According to r2SCAN, ordered Mg0.2Zn0.8S [P3m1] has a net spin moment of 0.00 μB/atom.

At the r2SCAN level, La4Au2O9 (lanthanum gold oxide) [Pbcn] shows a compression modulus of 114 GPa.